First-principles data

With optPBE-vdW, we obtain for CsTcF6 (R-3m) (remark: doubtful: the average over energy may be far from the value at the Fermi level itself, and can even change the other way) a density of states within about 0.2 eV of the Fermi level of 1.920 states/eV per atom.